Simulation summary

Co₂Pd₂BiSbAs₂ (Pmm2), 1/1 superlattice
functional: PET-OMat-S (machine-learned potential)
average volume per atom: 18.0 Å³/atom